Computed values

GdTbZn₂As₂O₂ (P4mm, No. 99) | HSE06 (remark: 4f levels left out) | computed band gap 1.76 eV
Mg₂Pd₄InSn (R-3m, No. 166) | r2SCAN | electrons per atom (filled shells, Pd 4d) 9.5 | band centre from the Fermi level (filled shells, Pd 4d) -3.31 eV | electrons per atom (filled shells, In 5s) 1.2 | band centre from the Fermi level (filled shells, In 5s) -6.48 eV | electrons per atom (filled shells, In 5p) 2.6 | band centre from the Fermi level (filled shells, In 5p) -3.32 eV